Computed values

Formula  Symmetry  System  Method  Remark  Result
CrB-type VB  Cmcm  (111) top surface, current in that plane and perpendicular to [10-1], single crystal with fully diffuse surfaces  r2SCAN + a Boltzmann size-effect model  not checked against measurements; its bulk resistivity comes from a calculation that missed its lab check  electrical resistivity as a 5 nm thin film at 295 K 19.2 micro-ohm cm; electrical resistivity as a 10 nm thin film at 295 K 14.3 micro-ohm cm; electrical resistivity as a 20 nm thin film at 295 K 11.5 micro-ohm cm
2×1-reconstructed Si(100) slab with both atoms of every dimer singly Cl-terminated  -  surface Cl atom (bonded to Hf of the adsorbate; 2.1 Å above the adsorbate-free surface's top heavy atom) beside reacted HfF4 (turned into ClF4Hf (with Cl from the slab, on Si)), coverage = 0.85/nm2  r2SCAN+rVV10  other products may be lower  bond length between surface Cl and adsorbate Hf 2.34 Å
reaction Cu(acac)* + O* → Cu(CH3C(O)CHC(CH2)O)* + OH* on Cu(111)  -  acac: acetylacetonate  optB88-vdW//rev-vdW-DF2  this method puts whole depositions too far uphill  reaction energy with each species adsorbed separately 0.08 eV
the gas-phase ion-pair formation e⁻ + RuOCl2 → RuCl2⁺ + O⁻ + e⁻  -  -  ωB97M-V//ωB97X-D3(BJ)  not checked against measurements; unsure, as CCSD(T) disagrees; a ground state's spin is unsure  thermochemical threshold at 0 K 12.35 eV
gas-phase dissociative ionization e⁻ + AlMe2(OH2) → AlMe2⁺ + H2O + 2 e⁻  -  -  ωB97M-V//ωB97X-D3(BJ)  not checked against measurements  thermochemical threshold at 0 K 6.49 eV
the reaction HN(CH3)2* → N(CH3)2* + H* on Ru(0001)  -  -  optB88-vdW//rev-vdW-DF2  the same calculation in rev-vdW-DF2 missed its lab check  activation energy from the adsorbed reactant 1.17 eV; saddle-point energy with respect to the gaseous reactant -0.26 eV
LaRu2Ge2 (lanthanum ruthenium germanide)  I4/mmm  r2SCAN-optimized geometry  HSE06 + Boltzmann transport with a constant relaxation time  the same calculation in r2SCAN missed its lab check on Hall coefficients for a constant mean free path; so anisotropic that a polycrystal's value can lie far from the mean  ordinary RH at 295 K (H ∥ a, low-field limit, negative if electron-like) 4.18 ×10⁻¹⁰ m³/C; low-field ordinary RH (295 K, H ∥ c) 1.98 ×10⁻¹⁰ m³/C; ordinary Hall coefficient R0 in the weak-field limit at 295 K, averaged over directions (negative for electron-like carriers) 3.44 ×10⁻¹⁰ m³/C
carborundum  P63mc  P on Si's site at the Si core of the basal 30° Shockley partial, 4H polytype, Burgers vector 1/3⟨1-100⟩, line along ⟨11-20⟩, glide plane (0001), core structure: glide set, with its core atoms paired along the line, one defect per 12.3 Å of line  r2SCAN  this method missed its lab check in Si  dislocation binding energy for a Fermi level 0.44 eV above the valence band maximum, positive if attractive 0.77 eV; dislocation binding energy for a Fermi level 2.44 eV above the valence band maximum, positive if attractive 0.77 eV
the reaction MoI4* + SiH3* → MoI3* + SiH3I* on Si-terminated tetragonal MoSi2(112)  -  -  r2SCAN+rVV10//rev-vdW-DF2  the same calculation in rev-vdW-DF2 missed its lab check; a lower path, on which other bonds change too, may exist; no saddle, as the path falls straight to the products; further bonds break past the saddle  E_max(proposed path) − ΣE(separately adsorbed reactants) 0.42 eV
β-Si3N4(0001) with mixed OH/NH termination (6.0 and 6.0 groups per nm², respectively)  -  reaction O-H* + HfCl4 → O-HfCl3* + HCl, 1.50 nm² supercell, gas pressure 10 Pa  transition-state theory on ωB97M-V//r2SCAN+rVV10  r2SCAN+rVV10 missed its lab check on sticking probabilities; a lower path may exist; the slab has a lower form  base-10 logarithm of the reverse rate coefficient in s⁻¹ at 250 °C 7.6; log10 of the reaction probability per impingement at T = 250 °C -5.4
thermal atomic layer deposition of rhodium on Rh(111) from alternating pulses of Rh(hfac)(CO)2 and H2  -  doses: 10 Pa for 2 s then 100 Pa for 10 s, with 5 s purges, hfac: hexafluoroacetylacetonate  a mean-field microkinetic model on RPBE//rev-vdW-DF2 (worse than guessing on published processes)  this model missed its lab check; the model has no sink for the precursor's carbon, so any that stays limits growth; near this end, the cycles swing, perhaps falsely, and their mean is taken  minimum temperature of the ALD window, scanned from 50 to 400 °C 300 °C
the reaction NbCl* + H* → Nb* + HCl* on Si-terminated NbSi2(10-12)  -  -  harmonic transition-state theory on r2SCAN+rVV10//rev-vdW-DF2  the same calculation in rev-vdW-DF2 missed its lab check on barriers; the surface itself rearranges  log10 of the backward rate constant in site⁻¹ s⁻¹ at 300 °C and unit coverages 7.5
gas-phase silyl group transfer between ZrCl4 and Si2H6 producing Zr(SiH3)Cl3 and SiH3Cl  -  -  transition-state theory with Eckart tunneling on PW6B95-D3(BJ)//ωB97X-D3(BJ)  not checked against measurements  base-10 logarithm of the limiting high-pressure rate constant k∞ in cm³ molecule⁻¹ s⁻¹ at 100 °C -33.0; base-10 logarithm of the limiting high-pressure rate constant k∞ in cm³ molecule⁻¹ s⁻¹ at 200 °C -29.0; base-10 logarithm of the limiting high-pressure rate constant k∞ in cm³ molecule⁻¹ s⁻¹ at 300 °C -26.4; base-10 logarithm of the limiting high-pressure rate constant k∞ in cm³ molecule⁻¹ s⁻¹ at 400 °C -24.6
amorphous SiOCN with 11 at.% H (Si40O40N18C10H14 model)  -  one Ne atom, energetically preferred site in one glass model, centered 2.65 Å from the nearest atom of the unperturbed network, closest approach Ne–H at 2.65 Å  r2SCAN on r2SCAN+rVV10 geometries  not checked against measurements; the glass is a bond-switching model  gas insertion energy E_ins (w.r.t. the free gas, negative for binding) -0.06 eV
substitutional Y on the Mo site in freestanding 2H-MoSe2 monolayer  -  -  r2SCAN+rVV10  a lower bound, as the guest's own compounds aren't counted; not checked against measurements  neutral defect formation energy under Mo-rich conditions, with μ_Y referenced to hcp Y 0.11 eV; neutral defect formation energy under Se-rich conditions, with μ_Y referenced to hcp Y -1.94 eV
gas-phase ion-pair formation e⁻ + SiMe3(OMe) → SiMe2(OMe)⁺ + CH3⁻ + e⁻  -  -  ωB97M-V//ωB97X-D3(BJ)  not checked against measurements  thermochemical threshold at 0 K 9.84 eV
α-quartz silicon(IV) oxide  -  Ga-N pair (Ga_Si–N_O), charge +1, spin 1/2, about C1 symmetry, nucleus: O with 2 Si at 1.59 to 1.63 Å, 2.72 Å from the atom with the most spin  HSE06  -  p-orbital spin population in the atom's PAW sphere 0.018 electrons
monoclinic HfO2  P21/c  interstitial Li, net spin 0 μB at charge +1 and 1 μB at charge 0  DD-r2SCAN  one charge is never the lowest (negative U); the host also self-traps holes; such values missed their lab check  vertical emission energy for radiative capture of a hole by the defect in charge state 0 4.85 eV
bromine-terminated germanium (111) with one Ge-Br bond per top-layer atom  -  etch step (*Ge)3GeBr + HBr(g) → (*Ge)2GeBr2 + *GeH (HBr breaking the Ge-Ge back bond), 1.25 nm² surface cell  HSE06-D3(BJ)//r2SCAN+rVV10  its k-points omit Γ, so the gap may be too wide  calculated gap between the highest occupied and lowest unoccupied levels of the thin slab before reaction, including surface states 1.68 eV; vacuum-aligned HOMO level of the starting slab -6.07 eV; vacuum-aligned LUMO level of the starting slab -4.39 eV; calculated Eg of the thin slab at the TS, surface states included 1.51 eV; calculated thin-slab band gap including surface states with the products adsorbed 1.52 eV
bixbyite diindium trioxide  Ia-3  interstitial F atom, charge -1, atom: In with 6 O at 2.15 to 2.32 Å and 1 F at 2.23 Å, 2.2 Å from the defect  PBEsol ΔSCF on r2SCAN geometries  such values missed their lab check, which had only other elements  ΔEB(In 3d) relative to the same site in the perfect lattice -0.34 eV; In 3d core-level shift with respect to the site-averaged pristine bulk value -0.33 eV
adsorbate-free GaN(10-10)  -  etch step *NH2 + *NH → *N + NH3(g) (NH3 forming from NH2 and a neighbouring NH; once the site has reacted with 3 HCl), 0.99 nm² surface cell  rev-vdW-DF2//r2SCAN+rVV10  not checked against measurements; a better way to the gas may need less; the initial surface may have a lower form  overall reaction barrier, taken as the greatest climb from any state to a later one on the energy profile including desorption 3.75 eV
amorphous In-Ga-Zn oxide (In:Ga:Zn = 1:3:2)  -  O atom (neighbours Zn at 1.96 Å (which has 4 O), Ga at 1.98 Å (6 O), In at 2.19 Å (5 O), Zn at 2.28 Å (5 O)), defect-free, quenched sample 1, 1 eV broadening, energy scale calibrated to ZnO's measured peak  r2SCAN with a full core hole  such values missed their lab check; a learned potential made the glass  E_onset (O K-edge, σ = 0.25 Mb) 531.98 eV; O K-edge XAS centroid (528–548 eV) 538.48 eV; position of the 1st of 3 absorption peaks at the O K edge 534.7 eV; hν at the 2nd of 3 O K-edge absorption maxima 537.8 eV; energy of the 3rd of 3 peaks in the O K-edge XAS spectrum 539.9 eV
CH4 adsorbed on bare RuAl(110)  -  coverage 1.00 per nm², intact  r2SCAN+rVV10  this method missed its lab check  adsorption energy E_ads (negative = exothermic) -0.26 eV
amorphous oxide with a metal composition of In:Ga:Zn = 3:1:2  -  O atom (bonded to 1 In, 1 Ga and 1 Zn; to 1 In, 1 Ga and 2 Zn without the defect; 3.10 Å from the defect) at interstitial H (charge +1; as a hydroxyl; nearest metals In at 2.5 Å, Zn at 2.5 Å, Zn at 2.5 Å, Ga at 2.7 Å and Ga at 3.0 Å)  HSE06 on r2SCAN geometries  such values missed their lab check; a learned potential made the glass  ¹⁷O C_Q 4.03 MHz
OH-terminated α-Al2O3(0001) (hydroxylated, 15.3 bridging groups per nm²)  -  etch step *Al + *OH + HF(g) → *Al-F + H2O(g) (HF turning OH into H2O), 1.37 nm² surface cell  ωB97M-V//r2SCAN+rVV10  not checked against measurements; a lower path may exist  reaction barrier with respect to the adsorbed reactant 2.10 eV; energy of the transition state relative to the isolated reactants 1.26 eV; reverse barrier height referenced to the adsorbed products 2.42 eV
ionizing electron–C2HF collision in the gas phase that yields the CF cation, a neutral CH fragment and 2 free electrons  -  parent molecule: fluoroacetylene  B2GP-PLYP-D3(BJ)//ωB97X-D3(BJ)  this method's mean absolute error is over its lab check's limit  thermochemical threshold at 0 K 16.75 eV
interstitial O at the Σ5 (210)[001] STGB in L1_2-ordered Al3Sc  -  solute concentration at the boundary of 1 atom/1.12 nm²  PBEsol  not checked against measurements  ground-state-site segregation energy from an interstitial site in bulk Al3Sc (negative if energetically favourable) -0.69 eV
the reaction CH2NH* → CH2N* + H* on Mo(111)  -  -  rev-vdW-DF2  not checked against measurements  reaction energy with each species adsorbed separately -0.34 eV
amorphous In-Ga oxide (In:Ga = 2:1)  -  O atom (bonded to 2 In and 2 Ga; 3.81 Å from the defect) at interstitial H (charge -1; as a hydroxyl; nearest metals Ga at 2.4 Å, In at 2.5 Å, Ga at 2.6 Å, In at 2.6 Å and In at 2.7 Å)  r2SCAN  such values missed their lab check; a learned potential made the glass; metals trap two of the electrons, and in HSE06 such forms are almost never as stable as charge +1; the sign means little, as η is near 1  ¹⁷O C_Q 3.19 MHz; quadrupolar asymmetry parameter ηQ 0.94
the gas-phase reaction HMe-amd → CH3NC(CH3)NCH2 + H2  -  HMe-amd: N,N'-dimethylacetamidine  rev-vdW-DF2//PBE0-D3(BJ)  the same calculation in ωB97M-V missed its lab check on main-group barriers  activation enthalpy ΔH‡ at 298 K, one step 271.8 kJ mol⁻¹
a-GaZnO (Ga:Zn = 5:1)  -  Ga atom (bonded to 4 O; 3.49 Å from the defect) at an O vacancy holding one H (charge -1; as H on metal; the missing O was bonded to 3 Ga; nearest metals Ga at 1.6 Å, Ga at 1.8 Å, Ga at 2.1 Å, Ga at 3.4 Å and Ga at 3.4 Å)  r2SCAN  such values missed their lab check; a learned potential made the glass; metals trap two of the electrons, and in HSE06 such forms are almost never as stable as charge +1  quadrupole interaction constant C_Q of the ⁷¹Ga nucleus 21.1 MHz; quadrupolar asymmetry parameter ηQ 0.20
neutral Rb atom interacting with a neutral Pt atom in vacuum  -  lowest-energy electronic solution found, vs. two non-interacting atoms  scalar-relativistic ωB97M-V  not checked against measurements; lacks spin-orbit coupling, which matters here  interaction energy at a separation of 1.8 Å 4.013 eV; interaction energy at a separation of 2 Å 0.267 eV; interaction energy at a separation of 2.2 Å -1.141 eV